Calculated properties

We ran r2SCAN+rVV10 on a surface Ti atom (bonded to 5 O and H; 1.7 Å below the adsorbate-free surface's top heavy atom) beside intact adsorbed SiH2Cl2 on hydroxylated (001) surface of anatase TiO2 with 4.7 terminal OH groups per nm² (coverage 0.78 per nm²) (remark: the real surface's full reconstruction is left out; partly dissociated, with a bond stretched by over 18%) and found that its shortest bond length Ti-O is 1.86 Å, its longest bond length Ti-O is 1.99 Å and its bond length Ti-H is 2.11 Å.